First-principles data

Calculations on ZrN (space group Fm3̄m) (sheared along [1̄1̄2] on (111), cell otherwise free to relax) with r²SCAN (remark: not checked against measurements; approximate; only a few wavevectors were tested) yield a true stress at the first instability (by a soft phonon) of 25.7 GPa and an engineering shear strain at the first instability of 19.9 %. Calculations on a Zn atom (bonded to 4 O at 1.96 to 2.06 Å) in amorphous Ga-Zn oxide (Ga:Zn = 2:1) (defect-free, quenched sample 7) with HSE06 on r2SCAN geometries (remark: such values missed their lab check; a learned potential made the glass) yield a quadrupole coupling C_Q of ⁶⁷Zn of 14.4 MHz. Calculations on a surface O atom (bonded to 3 Hf, and to Si of the adsorbate; 1.0 Å below the adsorbate-free surface's top heavy atom) beside reacted SiBr4 (split into Br3Si (on Hf and O) and Br (on Hf)) on hydroxylated (1̄11) face of monoclinic-phase HfO₂ bearing 2.3 terminal and 2.3 bridging OH groups per square nanometer (adsorbate coverage of 0.76 per nm²) with r2SCAN on r2SCAN+rVV10 geometries (remark: other products may be lower) yield a Bader charge of O (ground state) of -1.50 e and a Bader charge of O (with the core hole, counting its charge) of -0.91 e. Calculations on the reaction Ni(CH3)Cl* → NiCl* + CH3* on Al-terminated Ni2Al3(10-11) with harmonic transition-state theory on rev-vdW-DF2 (remark: this method missed its lab check on barriers; the saddle has no imaginary mode on a rigid slab) yield a log10 of the forward rate constant in s⁻¹ (200 °C) of 9.9, a log10 of the forward rate constant in s⁻¹ (300 °C) of 10.4, a log10 of the forward rate constant in s⁻¹ (400 °C) of 10.7 and a log10 of the backward rate constant in s⁻¹ (300 °C, per site at unit coverages) of 6.9. Calculations on CO on alpha-Al₂O₃(0001) bearing 5.1 singly coordinated OH and 5.1 bridging OH per nm² (not dissociated, surface concentration 0.73E14 cm-2) with r2SCAN+rVV10 yield a deformation energy of the surface of 0.07 eV, a deformation energy of the adsorbate of 0.00 eV, an interaction energy of the deformed adsorbate and surface of -0.38 eV, a nonlocal dispersion term of the adsorption energy of -0.13 eV, a zero-point energy change on adsorption of 0.05 eV and a highest harmonic wavenumber of the adsorbate of 2189 cm-1. With r2SCAN+rVV10, we obtain for a gain peak (mostly the symmetric C-H stretch of CH3 bonded to In) in the infrared difference spectrum (after less before, reacting groups only, field normal to the surface, 20 cm-1 line width) of the step O-SiMe3* + InMe3 → O-InMe2* + SiMe4 (earlier: SiMe3(NMe2) binds at O-H and loses NMe2 as HNMe2) on hydroxylated α-cristobalite SiO₂(101) (single silanols, 4.9 OH/nm²) (A_cell = 1.6 nm²) (remark: such values missed their lab check in r2SCAN+rVV10; the product may have lower forms) a harmonic wavenumber of 3032 cm-1. With PBEsol, we obtain for the band of the scissor of SiH2 bonded to two Ge (one mode per cell) at the reacting site before the step SiH2* → SiH* + H* (bridging neighbouring atoms of two dimers in one row (Ge and Ge)) on otherwise adsorbate-free Si(001)(2×1) (A_cell = 2.4 nm²) a harmonic wavenumber of 854 cm-1. Calculations on the reaction SiH2Cl2* → SiH2Cl* + Cl* on Si-terminated PtSi(011) (axes b < a < c) precovered with 6.3 Cl per nm² (1.58 nm² cell) with rev-vdW-DF2 (remark: not checked against measurements; the surface itself rearranges; the layer rearranges into a higher form than its reference, and a lower one may exist) yield a reaction energy (each species adsorbed separately) of 0.69 eV. Calculations on the surface step H₂* → 2 H* over Al-terminated Al₃Ta(110) carrying 15.8 Ta per nm² (lateral cell area: 1.4 nm²) with rev-vdW-DF2 (remark: this method missed its lab check on clean surfaces' barriers; it binds differently on the clean surface) yield an energy of the transition state less that on the clean surface, both relative to the gas of -1.31 eV. With PBEsol on HSE06 geometries, we obtain for F replacing O neighboring Zn replacing Sn (F_O–Zn_Sn) in rutile SnO₂ (charge 0, spin 1/2, about Cs symmetry, nucleus: Sn with 6 O at 2.03 to 2.09 Å, 4.8 Å from the atom with the most spin, mean of 2 alike) a net spin on the atom (in its Voronoi cell) of -0.001 electrons. With harmonic transition-state theory on rev-vdW-DF2, we obtain for the reaction CH2OH* → HCHO* + H* on Al/Cu-terminated θ-CuAl2(101) (remark: this method missed its lab check on barriers) a log10 of the forward rate constant in s⁻¹ (200 °C) of 8.0, a log10 of the forward rate constant in s⁻¹ (300 °C) of 8.8, a log10 of the forward rate constant in s⁻¹ (400 °C) of 9.4 and a log10 of the backward rate constant in s⁻¹ (300 °C, per site at unit coverages) of 3.7. Calculations on WBr₅ on N(CH₃)₂-precovered (3.2 nm⁻²) Si-terminated tetragonal WSi₂(112) (lateral cell area: 1.24 nm²) with optB88-vdW//rev-vdW-DF2 (remark: the same calculation in rev-vdW-DF2 missed its lab check on clean surfaces) yield an adsorption energy (negative if bound) of -1.72 eV and a change in adsorption energy from the clean surface (positive if weaker) of 1.67 eV. Calculations on a wurtzite ZnO(0001) film sandwiched between two Mo(110) electrodes under short-circuit boundary conditions (8 cation planes thick, bcc Mo strained to fit the film, single domain, planes counted from the interface that the polarization points away from) with r2SCAN+rVV10 (remark: not checked against measurements; an interface reacted) yield an out-of-plane polar cation-anion offset in cation plane 7 of 0.61 Å and an out-of-plane polar cation-anion offset in cation plane 8 of 0.12 Å. Calculations on the aqueous cleavage of the Sn-O bond of Sn(CH3)2(OH)-OSn(OH)2CH3 (a cluster model of a tin-oxo resist) by water (3 extra explicit H2O, pure water, hydrolysis reaction) with ωB97M-V/C-PCM//B3LYP-D4 (remark: this method missed its lab check; includes the metal's uptake of water; the metal may hold too few waters; forms with a further bridge, which can be much lower, were left out) yield a Gibbs energy of the reactant complex relative to the separated reactants (25 °C) of -14.8 kJ/mol and a Gibbs energy of the product complex relative to the separated reactants (25 °C) of 0.6 kJ/mol. Calculations on the aqueous cleavage of the Si-Si bond of SiH-Si at a corner of a ten-atom cage cut from silicon and capped with H, as on a (111) face (a cluster model of silicon) by water (helped by NH3) (with 3 extra water molecules treated explicitly, 1 mol L⁻¹ etchant, direct pathway involving no adduct) with PBE0-D3(BJ)/SMD//B3LYP-D4 (remark: this method missed its lab check) yield a Gibbs energy barrier at 25 °C (largest rise from the reactants or any minimum reached first) of 83.4 kJ/mol and a log10 of the Eyring rate per bond in s⁻¹ (25 °C, 1 mol/L of etchant) of -1.8. With HISS, we obtain for Mg replacing Zr (Mg_Zr) in monoclinic ZrO₂ (space group P2₁/c) (net magnetization 0 μB (q = 0), 1 μB (q = -1)) (remark: a lower electronic state was found; one charge is never the lowest (negative U); one vibration describes it poorly; the host also self-traps holes; from an extrapolated curve; such barriers missed their lab check, and real ones can be far lower) a Marcus capture barrier (hole capture at charge -1) of 0.23 eV.